Simulation summary

| Crystal | Space group | Case | Functional | Remark | Calculated band gap E<sub>g</sub> [eV] |
|---|---|---|---|---|---|
| SrGa<sub>5</sub> (11-20) | P6/mmm, #191 | 9.1 Å thick film | HSEsol | - | 0.00 |
| Si<sub>4</sub>CGe<sub>3</sub> (11-20) | P3m1, #156 | 3.7 Å thick film | r²SCAN+rVV10 | - | 0.82 |
| TaW<sub>6</sub> | - | (10-10) film, parent-cubic {541} orientation, thickness of about 10 Å, with replacement of the outermost tungsten by rhenium | HSE | - | 0.00 |
| BiSbP2S2 | P1 | - | vdW-DF-cx | - | 0.76 |
| Sc4HfTi3Ir6 | Cm | - | GGA-PBEsol | - | 0.00 |
| SrI<sub>2</sub> (strontium diiodide) | R-3m, #166 | - | HISS | - | 5.17 |
| Cu2ZrF8 | I422 | - | HSE | doubtful: two programs disagree under PBEsol | 5.14 |
| SrMgZn (001) | P4/nmm, #129 | 8.0 Å thick film | r²SCAN | - | 0.00 |
| Sn<sub>2</sub>Si<sub>5</sub>C | Pm, #6 | - | N12 | - | 0.00 |
| CdIrRhAl | F-43m, #216 | - | TASK | - | 0.00 |
| CuAgHgSiS<sub>4</sub> | I-4, #82 | - | r²SCANh | - | 1.33 |
| MgFe<sub>2</sub> | P6<sub>3</sub>/mmc, #194 | - | HSE | - | 0.00 |
| TaNb9 | P4/mmm | (110) surface, 6.9 Å film | r²SCAN | - | 0.00 |
| Pd<sub>2</sub>AgSb | - | (110) film, film thickness ~9 Å, plane indexed on the ordered lattice, Cu replacing the outermost Ag atoms | HSE | - | 0.00 |
| VW<sub>4</sub>Si<sub>10</sub> (010) | Fmmm, #69 | 7.8 Å thick film | HSE | - | 0.00 |
| Ba<sub>4</sub>Sr<sub>2</sub>AlGaO<sub>2</sub> | I4/mmm, #139 | - | HISS | - | 0.00 |
| Zr3Fe2Ir | P4/mmm | (110) surface, 6.8 Å film | HSE | - | 0.00 |
| PbTi<sub>2</sub>O<sub>5</sub> | Pmmn, #59 | - | mBEEF | - | 3.09 |
| KTlCdSnTe<sub>4</sub> (010) | I222, #23 | 8.4 Å thick film | HSE | - | 2.18 |
| Au<sub>5</sub>In<sub>2</sub> (001) | C2/c, #15 | 3.8 Å thick film | HSE | - | 0.00 |
| W<sub>2</sub>NiP<sub>3</sub> (100) | C2/m, #12 | 6.1 Å thick film | HSE | - | 0.00 |
| ZrS<sub>2</sub>Br<sub>2</sub> | C2/m, #12 | sheet, thickness of 3 layers | HISS | - | 2.83 |
| Au<sub>2</sub>Ga<sub>5</sub> | - | (001) film, thickness: approx. 10 Å, indexing: ordered cell | r²SCAN | - | 0.00 |
| NaSnF<sub>2</sub>Br | P2<sub>1</sub>/m, #11 | - | GGA-PBEsol | - | 3.11 |